At the HSE06 on r2SCAN geometries level, an In atom (bonded to 5 O; 3.80 Å from the defect) at interstitial H (charge -1; as H on metal; nearest metals Zn at 1.7 Å, In at 1.9 Å, Zn at 2.2 Å, In at 2.5 Å and Zn at 2.9 Å) in In-Zn-O in the amorphous phase (In:Zn at. ratio 1:3) (remark: such values missed their lab check, which had only other elements; a learned potential made the glass; usually not the lowest form at this charge) shows a quadrupole coupling C_Q of ¹¹⁵In of 261 MHz. At the ωB97M-V//ωB97X-D3(BJ) level, gaseous Ga(NH2)(NHtBu) (name: amido(tert-butylamido)gallium) (remark: not checked against measurements) shows an adiabatic electron affinity of 1.58 eV. According to PBE0-D3(BJ) on r2SCAN+rVV10 geometries, the reaction Al-O + NH3 → Al-NH2 + H-O of one molecule with one Al-O bond in non-crystalline Al$_{3}$O$_{3}$N (at one 1.78 Å bond picked for a low transition state and for a low product, with the attacked Al bonded to 4 O and 1 N, and the leaving O to 3 Al at angles of 131° and 134° to the bond) (remark: a learned potential made the glass; the attacked bond doesn't fully break) has a calculated gap of the cell at Γ (at the transition state) of 5.63 eV and a calculated gap of the cell at Γ (in the product) of 5.51 eV. At the ωB97M-V/SMD//B3LYP-D4 level, the aqueous cleavage of the Si-H bond of Si-H at a corner of a ten-atom cage cut from silicon and capped with H, as on a (111) face (a cluster model of silicon) by HF with H3O⁺ (microsolvated by 3 additional H2O, c(preassociated etchant) = 1 mol/L, direct path without an adduct) (remark: this method missed its lab check) shows an electronic energy of the reactant complex relative to the separated reactants of -23.3 kJ/mol, an electronic energy of the transition state relative to the separated reactants (Si-F forms, Si-H breaks and H transfer) of 89.3 kJ/mol and an electronic energy of the product complex relative to the separated reactants of -67.3 kJ/mol. According to optB88-vdW//rev-vdW-DF2, the reaction MoCp(CO)2(NO)* → MoCp(CO)2* + NO* on Mo(110) precovered with 6.8 O per nm² (supercell area of 1.75 nm²) (remark: the same calculation in rev-vdW-DF2 missed its lab check on clean surfaces' barriers; an adsorbed state may be short-lived; only an estimate, as no saddle converged) has an activation barrier from the adsorbed reactant of 1.03 eV. At the DFT-r2SCAN level, rocksalt-structured GaN with 4.17% of its cation sites taken by Be and 4.17% by Hf (fully relaxed, single Ga$_{44}$Be$_{2}$Hf$_{2}$N$_{48}$ SQS) (remark: the same calculation in r2SCAN+rVV10 missed its lab check) shows an energy relative to the wurtzite phase of 857.2 meV per formula unit. At the rev-vdW-DF2 level, the band of the antisymmetric C-H stretch of CH3 bonded to Si (6 modes per cell) at the reacting site after the step N-H* + SiMe3(NMe2) → N-SiMe3* + HNMe2 on aminated m-HfO$_{2}$(001) (bridging NH$_{2}$: 3.8 nm⁻², bridging OH: 3.8 nm⁻²) (1.1 nm² surface cell) (remark: the product may have lower forms) shows a mean length of the stretching bonds of 1.103 Å. At the LAK on r2SCAN+rVV10 geometries level, 2H-WS$_{2}$ (space group P63/mmc) with V replacing 3.12% of the W atoms (5.7×10²⁰ cm⁻³) (layered bulk, neutral dopants in a periodic supercell, undoped r2SCAN+rVV10 lattice parameters, without SOC) (remark: not checked against measurements) shows a number of free holes per dopant of 1. At the DFT-PBEsol level, the band of the bend of OH bonded to two Ir (2 modes per cell) at the reacting site before the step OH* → O* + H* (earlier: OH is adsorbed alone) on Ir(111) with no preadsorbed species (1.0 nm² surface cell) (remark: not checked against measurements) shows an infrared intensity (per cell, field normal to the surface) of 63 km/mol. At the DD-PBE0 on HSE06 geometries level, the gallium–oxygen complex (GaAs–OAs) in ZB GaAs (charge 0, spin 1/2, about C1 symmetry, nucleus: Ga with 1 Ga at 2.37 Å and 3 As at 2.46 to 2.48 Å, 2.37 Å from the atom with the most spin) (remark: rough, as it's sensitive to the k-mesh; the isotropic part lacks core polarization) shows an isotropic ⁶⁹Ga hyperfine coupling a of -51.8 MHz and an axial ⁶⁹Ga hyperfine coupling b (A∥ = a + 2b) of -0.75 MHz. According to r2SCAN on HSE06 geometries, a substitutional chlorine impurity at the carbon site paired with a substitutional vanadium impurity at the silicon site in 4H-SiC (4H polytype, charge +2, spin 1, on the quasi-cubic site of C and the quasi-cubic site of Si, about C3v symmetry, nucleus: Si with 4 C at 1.89 to 1.96 Å, 4.37 Å from the atom with the most spin) (remark: the isotropic part lacks core polarization) has an isotropic ²⁹Si hyperfine coupling a of 1.83 MHz and an axial ²⁹Si hyperfine coupling b (A∥ = a + 2b) of 0.15 MHz. At the ωB97X-D3(BJ) level, gaseous RhH2Cl(PF3)3 shows a dipole moment of 3.55 D. According to binary-encounter-Bethe (BEB) theory on Hartree-Fock orbitals with an ωB97M-V threshold, gaseous HfCl(OMe)3 (name: chlorotrimethoxohafnium) (remark: not checked against measurements) has an electron-impact ionization rate coefficient (Maxwellian electrons, kT = 2 eV) of 2.6e-16 m³/s, an electron-impact ionization rate coefficient (Maxwellian electrons, kT = 3 eV) of 2.6e-15 m³/s and an electron-impact ionization rate coefficient (Maxwellian electrons, kT = 5 eV) of 2e-14 m³/s. According to DFT-r2SCAN, a Si vacancy near the SiO$_{2}$/4H-SiC(11$\bar{2}$0) interface (site coordinated to 4 C in the 4H-SiC layer, at a distance of 3.8 Å from interface 1) (remark: one site in one model; a metastable level in HSE06; the defect moves or rebonds away from this site; the same calculation in HSE06 missed its lab check) has a transition level above valence band of 4H-SiC (+1/-1) of 1.43 eV. At the DFT-HSE06 level, Mg on B's site in h-BN (space group P63/mmc) (at the measured lattice, charge +1, spin 1, about C3v symmetry, nucleus: B with 3 N at 1.43 to 1.45 Å, 1.43 Å from the atom with the most spin, mean of 6 alike) (remark: in a test radical the isotropic part was over 25% off the all-electron value) shows an isotropic ¹¹B hyperfine coupling a of -5.63 MHz and an axial ¹¹B hyperfine coupling b (A∥ = a + 2b) of 2.21 MHz. At the r2SCAN+rVV10 level, Fe_5 on the (101) face of α-cristobalite SiO$_{2}$, single silanol number 4.9 OH/nm² (unreacted on the surface) (remark: this method missed its lab check; may include a change of the surface itself; rests on an intact structure that is metastable against reacting with the surface; the flat form may be barely stable, or a saddle; the flat form isn't level) shows an energy of the heaped or upright form less the flat-lying form of -2.30 eV.